Q: What does PBEsol give for LiHfRhGe (F-43m, cubic) (remark: without LO-TO splitting)?
A: The ω_max(Γ) is 409 cm-1.